formula; theory; Ev(film) - Ev(substrate) [eV]; Ec(film) - Ec(substrate) [eV]
Pnma LaFeO3(100) on F-43m GaAs(110); r2SCAN+rVV10 with HSE06 band edges; -2.70; -0.349
orthorhombic In₄Se₃(010) on a cubic InP(110) substrate; r2SCAN+rVV10 with HSE06 band edges; 0.513; -0.245